Calculated properties

crystal  symmetry  case  method  remark  result
Mg2Zn4Se5Te  Cm, #8  (100) biaxial strain, ε = +2%  r²SCAN  -  volume per atom 25.5 Å^3/atom
potassium indium bismuth iodide (K2InBiI6)  R3, #146  -  r²SCAN  -  average electron effective mass 0.37 m0
vanadium diselenide (VSe2)  P63mc, #186  -  DFT-LDA  doubtful: it includes the strain energy of another functional's geometry  E_f -0.71 eV atom⁻¹
Fe-Al-Pt compound Fe9Al2Pt  P-3m1, #164  -  MACE-MPA-0 (machine-learned potential)  -  lowest Γ-point phonon frequency excluding acoustic modes (imaginary reported as negative) 77.29 1/cm